According to ωB97M-V//ωB97X-D3(BJ), gas-phase TaO2I fragmenting into TaO2 and atomic iodine (remark: not checked against measurements) has a 0 K bond dissociation energy of 3.17 eV.
At the hybrid DFT (HSE06) level, one added water molecule (whole or as two hydroxyls) in amorphous InGaZnO4 of low density (5.24 g/cm³) (at a site beside a void where it rests at charge 0 as two hydroxyls, with O bonded to Ga at 1.97 Å, Zn at 2.06 Å, In at 2.42 Å, and O bonded to Ga at 1.96 Å, Ga at 1.98 Å) (remark: a learned potential made the glass; not checked against measurements, and a related check on crystals missed; one site in one model) shows a reaction energy for dissociation of the molecule into two hydroxyls of -0.29 eV.
According to HSE06 on r²SCAN geometries, an O atom (bonded to 3 In and 1 Zn; 3.67 Å from the defect) at interstitial H (charge +1; as a hydroxyl; nearest metals Zn at 2.5 Å, Ga at 2.5 Å, In at 2.6 Å, Ga at 2.7 Å and In at 2.8 Å) in non-crystalline In–Ga–Zn oxide with [In]:[Ga]:[Zn] = 2:1:1 (remark: such values missed their lab check; a learned potential made the glass) has a NQCC C_Q for ¹⁷O of -1.95 MHz.
According to rev-vdW-DF2, HfCp2Cl2 adsorbed on bare θ-TaN(0001), ending in Ta (intact molecule, surface coverage 1.12 nm^-2) (remark: partly dissociated, with a bond stretched by over 18%; the surface is metastable, as it has a lower form; at best metastable, as a reacted form is lower in r2SCAN+rVV10) has a shortest C(adsorbate)-Ta(surface) bond length of 2.11 Å.
At the r²SCAN+rVV10//rev-vdW-DF2 level, Mo(cyclo[C(CHCH3)CHCHCHCHCH])(PhEt) adsorbed on Mo(110) precovered with 9.1 O per nm² (1.75 nm² cell, PhEt: ethylbenzene) (remark: the same calculation in rev-vdW-DF2 missed its lab check on clean surfaces; it binds differently on the clean surface) shows a shift in adsorption energy vs. the clean surface (positive if weaker) of 2.23 eV.
According to r²SCAN-D4//ωB97X-D3(BJ), the gas-phase dissociative electron attachment e⁻ + AsH(tBu) → AsH + tBu⁻ (remark: not checked against measurements) has an E_th (thermochemical, 0 K) of 2.25 eV.
At the r²SCAN+rVV10 level, 6.25 cat.% Ce-doped tetragonal ZrO2 (P42/nmc), dopants filling adjacent cation planes in turn normal to the polar-phase c axis (no external stress, supercell composition Zr30Ce2O64) shows a volume per cation of 33.99 Å³.
According to r²SCAN+rVV10, a free-standing brookite TiO2 nanosheet with (100) faces and 6 cation layers (orientation given for a 9.2 × 5.4 × 5.1 Å bulk cell, excess oxygen bound as peroxide, 1 O per 28 Å² cell on each surface) (remark: not checked against measurements) has a percentage change from bulk in the separation of cation layers 1 and 2 (labelled from the surface inwards, mean of upper and lower faces) of -3.4 %, a percentage change from bulk in the separation of cation layers 2 and 3 (labelled from the surface inwards, mean of upper and lower faces) of 0.2 % and a percentage change from bulk in the separation of cation layers 3 and 4 (labelled from the surface inwards, mean of upper and lower faces) of -1.0 %.
At the BEEF-vdW on rev-vdW-DF2 geometries level, an ordered monolayer of the sulfonic acid C12H26O3S (R-SO3H → RSO3* + ½ H2, R = dodecyl) on bare W(110) (remark: not checked against measurements; a small difference, which magnifies errors) shows a ΔE_rxn per additional molecule for a coverage change from 3.54 to 4.04 nm⁻² (exothermic if negative) of -3.1 eV and a ΔE_rxn per additional molecule for a coverage change from 4.04 to 4.72 nm⁻² (exothermic if negative) of -2.8 eV.
According to ωB97X-D3(BJ), the transition state of the gas-phase oxidative addition Rh(acac) + NH3 → RhH(acac)(NH2) (singlet path; acac: acetylacetonate) has a length of the breaking N–H bond of 1.59 Å, a MBO of the breaking N–H bond of 0.35, a length of the developing rhodium–nitrogen bond of 2.01 Å, a Rh–N Mayer bond order (forming bond) of 0.69, a length of the developing rhodium–hydrogen bond of 1.54 Å and a Rh–H Mayer bond order (forming bond) of 0.69.
At the RPBE//rev-vdW-DF2 level, the decomposition of adsorbed Al(CH3CH(CH2)CH3)3F to adsorbed Al(CH3CH(CH2)CH3)2F and adsorbed CH3CH(CH2)CH3 on RhAl(110) terminated by both Al and Rh shows an energy barrier for the surface reaction from the adsorbed initial state of 0.62 eV.
According to hybrid DFT (HSE06), an O vacancy with added H near the interface of amorphous SiO2 on amorphous InGaZnO4 (model 2) (6.4 Å into the amorphous InGaZnO4 from interface 2) (remark: one site in one model; the passivant doesn't stay bonded at the defect) has a spin-only total magnetic moment of the supercell, charge state +3 of 0.00 Bohr magnetons, a d_min of the H atom (bond to O, q = +3) of 0.964 Å and an atomic charge of H in the intrinsic atomic orbital basis, charge state +3 of 0.38 e.
According to RPBE//rev-vdW-DF2, the splitting of surface-bound OH into adsorbed hydrogen and oxygen atoms on Si-terminated Mo3Si(110) (remark: not checked against measurements) has a ΔE of reaction with adsorbates at infinite separation of 0.34 eV.
At the ωB97M-V//ωB97X-D3(BJ) level, the gas-phase dissociative ionization e⁻ + SiF3(NHtBu) → SiF3 + NHtBu⁺ (rearranged) + 2 e⁻ (remark: not checked against measurements) shows an E_th (thermochemical, 0 K) of 9.86 eV.
At the r²SCAN + Boltzmann transport with a constant mean free path level, ScRe2O6 (P21/c, No. 14) (r2SCAN-relaxed structure, b < c < a) (remark: this method missed its lab check; so anisotropic that a polycrystal's value can lie far from the mean) shows an ordinary ⟨R_H⟩ (295 K, B → 0, orientation average) of -4.43 ×10⁻¹⁰ m³/C.
At the scalar-relativistic PBE0 level, a free pair of neutral rubidium and strontium atoms (lowest electronic state found, head-on collision, vs. center-of-mass energy) (remark: not checked against measurements) shows a distance of closest approach at 1000 eV of 0.633 Å and a distance of closest approach at 3000 eV of 0.4511 Å.
According to r²SCAN with HSE06 band edges, a Cu substitutional on Si (CuSi) in 3C-SiC (F-43m, No. 216) (remark: a charge may not be stable; a further charge may be stable; this method missed its lab check) has a lowest stable defect charge state of -2 e.
At the r²SCAN on HSE06 geometries level, C on O's site in monoclinic HfO2 (P21/c) (charge +1, spin 1/2, on the O site with 3 Hf at a mean 2.08 Å, about C1 symmetry, nucleus: C with 1 O at 1.46 Å and 2 Hf at 2.14 to 2.20 Å, part of the defect and with the most spin) shows a local spin population from Voronoi analysis of 0.718 electrons.
At the TASK level, a Si monovacancy near the interface between Si3N4 and Si(001) (d = 1.1 Å into Si from interface 2, site coordinated by 2 N and 2 Si atoms) (remark: one site in one model; includes a wider rearrangement of the stack; the same calculation in HSE06 missed its lab check) shows a +2/-1 trap level above the silicon valence band edge of 0.37 eV and a -1/-2 trap level above the silicon valence band edge of 0.71 eV.
At the r²SCAN+rVV10 level, tungsten cluster containing 5 atoms, supported on platinum(111) (lowest total energy among the structures sampled, no cluster-surface reaction) (remark: this method missed its lab check; rests on an intact structure that is metastable against reacting with the surface; the program warned about an electronic state) shows a cluster binding energy per atom vs. separated adatoms on the surface (positive = bound) of 0.43 eV, a reaction energy for cluster(N) → cluster(N−1) + isolated adatom, all adsorbed of 0.51 eV, a per-atom energy with the bulk metal as zero of 1.55 eV, a mean adsorption energy per atom relative to free atoms (positive = exothermic) of 6.80 eV and a fragmentation energy, N → 3 + 2 atoms, both fragments adsorbed of 1.46 eV.
According to RPBE//rev-vdW-DF2, the elementary step CH3F* + * → CH3* + F* on NbSi2(10-12) with Si termination (remark: a structure isn't fully relaxed; the reactant is unbound in this method, so this means little) has an energy barrier for the surface reaction from the adsorbed initial state of 0.80 eV.
According to RPBE-D3//r²SCAN+rVV10, OH/α-cristobalite SiO2(101) with 4.9 F nm⁻² (intact molecule, surface coverage 0.61 nm^-2) (remark: not checked against measurements) has an adsorption energy E_ads (negative = exothermic) of -0.18 eV.
At the hybrid DFT (HSE06) level, a B substitutional on Ga (BGa) in zinc-blende GaSb (F-43m, No. 216) (charge state q = 0) shows a nearest-neighbor B–Sb distance (4 Sb atoms) of 2.36 Å and a B–Sb bond-stretching force constant (4 nearest Sb neighbours) of 4.4 eV/Å².
At the scalar-relativistic r²SCAN level, a free pair of neutral molybdenum and gold atoms (lowest-energy electronic state found) shows an energy of the next electron configuration found above the lowest at 0.8 Å separation of 0.33 eV, an energy of the next electron configuration found above the lowest at 0.9 Å separation of 0.42 eV, an energy of the next electron configuration found above the lowest at 1 Å separation of 0.11 eV, an energy of the next electron configuration found above the lowest at 1.1 Å separation of 0.15 eV, an energy of the next electron configuration found above the lowest at 1.2 Å separation of 0.22 eV and an energy of the next electron configuration found above the lowest at 1.3 Å separation of 0.02 eV.
According to DFT (PBEsol), wurtzite-structure Al0.67Sc0.33N with 16.7% of its cation sites occupied by Ga ((0001) film, -1% biaxial strain, one Al24Sc16Ga8N48 SQS, single-domain) (remark: not checked against measurements) has an elastic stiffness coefficient c11 (Voigt notation) of 297 GPa, an elastic stiffness coefficient c12 (Voigt notation) of 152 GPa, an elastic stiffness coefficient c13 (Voigt notation) of 131 GPa, an elastic stiffness coefficient c33 (Voigt notation) of 224 GPa and an elastic stiffness coefficient c44 (Voigt notation) of 83 GPa.
According to HSE06 on r²SCAN geometries, an O atom (bonded to 1 In, 1 Ga and 2 Zn; 2.80 Å from the defect) at an O vacancy holding one H (charge -1; as H on metal; the missing O was bonded to 1 In, 1 Ga and 1 Zn; nearest metals In at 2.0 Å, Zn at 2.1 Å, Ga at 2.6 Å, Ga at 3.2 Å and Zn at 3.5 Å) in non-crystalline In–Ga–Zn oxide with [In]:[Ga]:[Zn] = 1:2:1 (remark: such values missed their lab check; a learned potential made the glass; metals trap two of the electrons, and in HSE06 such forms are almost never as stable as charge +1; includes a lasting rearrangement of the glass) has a NQCC C_Q for ¹⁷O of 3.57 MHz.
According to DFT (r2SCAN), an O atom (bonded to 3 In and 1 Zn; 3.60 Å from the defect) at interstitial H (charge -1; as H on metal; nearest metals Zn at 1.6 Å, Zn at 1.7 Å, In at 2.9 Å, In at 3.1 Å and Zn at 3.3 Å) in amorphous In-Ga-Zn oxide (In:Ga:Zn = 2:1:3) (remark: not checked against measurements; a learned potential made the glass; usually not the lowest form at this charge; without the cell's charged background, about 0.2 eV higher per unit of positive charge; with the core hole its sign may differ) has an initial-state O 1s core-level binding energy shift relative to the O average in the defect-free film of 0.20 eV and an initial-state contribution to the O 1s binding energy shift, referenced to the same atom with no defect present of -0.03 eV.
According to transition-state theory on r²SCAN+rVV10 (no better than guessing on published processes), the initial uptake of tetrakis(dimethylamido)hafnium after the inhibitor 3-hexyne (100 Pa; a layer with a one-molecule gap in each cell wherever it stays) on bare C54-TiSi2(001) versus amorphous HfO2 with 6.7 OH per nm² (precursor at 10 Pa) (remark: this method missed its lab check on sticking probabilities; first steps on ideal surfaces, not a film's selectivity; one patch of a glass that a learned potential made; the limits are for a further step that takes 1 s or no time; the slab has a lower form; this approach missed its lab check on selectivity; uptake on TiSi2(001) is rough) has a lower bound of log10 of the TiSi2(001)-to-HfO2 uptake-rate ratio at 150 °C of -4.7 and an upper limit of the base-10 logarithm of the uptake rate on TiSi2(001) relative to HfO2 at 150 °C of 0.0.
At the ωB97M-V//r²SCAN+rVV10 level, tricarbonyl(trimethylenemethane)ruthenium adsorbed on amorphous Ta2O5 with 4.7 OH per nm² (1.27 nm² cell) (remark: not checked against measurements; one patch of a glass that a learned potential made; the slab has a lower form) shows a molecular adsorption energy, E(surface + molecule) − E(surface) − E(molecule) of -1.04 eV.
At the r²SCAN ΔSCF level, the H–vacancy complex (H_i–V_W) in 2H-WSe2 (P63/mmc, No. 194) (2H polytype, at the measured lattice, charge -1, atom: W with 1 H at 1.86 Å and 6 Se at 2.53 to 2.55 Å, 1.9 Å from the defect) (remark: such values missed their lab check, which had only other elements; the ground state's spin is unsure) shows a W 4f XPS chemical shift relative to the defect-free host of -0.22 eV, an initial-state contribution to the W 4f core-level shift relative to the perfect crystal of -0.26 eV and a screening contribution to the W 4f binding-energy shift with respect to the pristine crystal of 0.04 eV.
According to r²SCAN-D4/SMD//B3LYP-D4 with 12 explicit outer waters, the aqueous equilibrium [B(OH)4]⁻ + H3PO4 ⇌ [B(HPO4)(OH)2]⁻ + 2 H2O (ligand, in any protonation state: phosphate) (remark: not checked against measurements, and ωB97M-V/SMD's mean absolute error on binding constants is 1.8 log units) has a log10(K_eq) at T = 25 °C of 3.7.
According to ωB97M-V//ωB97X-D3(BJ), the gas-phase dissociative electron attachment e⁻ + In(tBu)3 → In(tBu)2 + tBu⁻ (remark: not checked against measurements) has an E_th (thermochemical, 0 K) of 2.25 eV.